At the DFT-r2SCAN level, TaVFe₂SnSb in P4̄m2, No. 115 shows a density of 9.22 g/cm³, an energy above competing phases of 137 meV/atom, a cohesive energy of 4.64 eV/atom and a states at Fermi level of 0.60 per eV per atom.

According to r2SCAN+U, WMoO₃ in R3̄, No. 148 has a density of 9.07 g/cm³ and an energy above competing phases of 168 meV/atom.

At the r2SCAN+rVV10 level, Ta₃Bi in P4/mmm, No. 123 shows a density of 14.73 g/cm³, a cohesive energy of 6.87 eV/atom and a states at Fermi level of 0.815 per eV per atom.

At the r2SCAN+rVV10 level, RhVS₃ in P2/m, No. 10 shows a density of 4.94 g/cm³, an energy above competing phases of 61 meV/atom, a cohesive energy of 4.89 eV/atom and a states at Fermi level of 0.33 per eV per atom.

As measured, Fe2TiO5 (C2/c) has a density of 4.81 g/cm³ (monoclinic, V3O5 type, single crystal, directly measured density, not X-ray). At the r2SCAN+U level, Fe₂TiO₅ in C2/c, No. 15 shows a density of 4.74 g/cm³ and an energy above competing phases of 32 meV/atom.

According to DFT-r2SCAN, Bi4Se5 in P-3m1 has a density of 7.39 g/cm³, an energy above competing phases of 3 meV/atom, a cohesive energy of 2.81 eV/atom and a states at Fermi level of 0.03 per eV per atom.

According to r2SCAN+U, NiScO₃ in Cmcm, No. 63 has a density of 4.71 g/cm³, an energy above competing phases of 133 meV/atom and a states at Fermi level of 0.04 per eV per atom.

According to r2SCAN+rVV10, PtGa₂SiS₆ in P4₂/m, No. 84 has a density of 4.57 g/cm³, an energy above competing phases of 41 meV/atom and a cohesive energy of 4.24 eV/atom.

According to r2SCAN+rVV10, LiCrTaS₃ in Cm, No. 8 has a density of 5.91 g/cm³, an energy above competing phases of 86 meV/atom, a cohesive energy of 5.02 eV/atom and a states at Fermi level of 0.13 per eV per atom.

According to DFT-r2SCAN, Li₇Ti₂S₆ in R3̄, No. 148 has a density of 2.37 g/cm³, an energy above competing phases of 81 meV/atom and a cohesive energy of 4.02 eV/atom.

According to r2SCAN+rVV10, Ni2GaAs in Pmn21 has a density of 8.22 g/cm³, a cohesive energy of 4.32 eV/atom and a states at Fermi level of 0.312 per eV per atom.

At the DFT-r2SCAN level, HfMoRu in P2/m, No. 10 shows a density of 12.63 g/cm³, an energy above competing phases of 151 meV/atom, a cohesive energy of 6.52 eV/atom and a states at Fermi level of 0.30 per eV per atom.

At the r2SCAN+rVV10 level, Mn₃CoSb₅ in C2/m, No. 12 shows a density of 7.42 g/cm³, an energy above competing phases of 98 meV/atom, a cohesive energy of 3.37 eV/atom and a states at Fermi level of 0.39 per eV per atom.

According to r2SCAN+rVV10, Co₃In₂P₄ in P2₁/m, No. 11 has a density of 6.28 g/cm³, an energy above competing phases of 129 meV/atom, a cohesive energy of 4.13 eV/atom and a states at Fermi level of 0.37 per eV per atom.

Experimentally, V5Si3 (I4/mcm) has a density of 5.27 g/cm³. According to DFT-r2SCAN, V₅Si₃ in C2/m, No. 12 (NM calculation) has a density of 5.42 g/cm³, a cohesive energy of 5.24 eV/atom and a states at Fermi level of 0.547 per eV per atom.

At the DFT-r2SCAN level, Tb₂Mo₂Fe₁₅ in R3̄m, No. 166 shows a density of 8.35 g/cm³, an energy above competing phases of 41 meV/atom and a states at Fermi level of 0.58 per eV per atom.

According to DFT-r2SCAN, YMnC in P42/nnm has a density of 5.20 g/cm³, an energy above competing phases of 11 meV/atom, a cohesive energy of 5.32 eV/atom and a states at Fermi level of 0.54 per eV per atom.

At the r2SCAN+rVV10 level, ZnGaSi₂P₄ in C2, No. 5 shows a density of 3.39 g/cm³, an energy above competing phases of 29 meV/atom and a cohesive energy of 3.91 eV/atom.

At the DFT-r2SCAN level, Ba₃YInSb₄ in Pnnm, No. 58 shows a density of 5.29 g/cm³, an energy above competing phases of 40 meV/atom and a cohesive energy of 3.68 eV/atom.

At the r2SCAN+rVV10 level, Li₂Y₂Sn₂Mo₉O₂₄ in R3m, No. 160 shows a density of 5.72 g/cm³, an energy above competing phases of 18 meV/atom and a cohesive energy of 5.97 eV/atom.

At the DFT-r2SCAN level, YCrCoSi₂ in P4/nmm, No. 129 shows a density of 5.45 g/cm³, an energy above competing phases of 11 meV/atom, a cohesive energy of 4.99 eV/atom and a states at Fermi level of 0.33 per eV per atom.

At the r2SCAN+U level, Fe₂MoO₆ in Pbcn, No. 60 shows a density of 5.32 g/cm³ and an energy above competing phases of 36 meV/atom.

At the DFT-r2SCAN level, TiIr₃O₈ in Immm, No. 71 shows a density of 9.81 g/cm³, a cohesive energy of 5.57 eV/atom and a states at Fermi level of 0.364 per eV per atom.

According to r2SCAN+U, TiSi₂O₅ in P1, No. 1 has a density of 2.68 g/cm³ and an energy above competing phases of 80 meV/atom.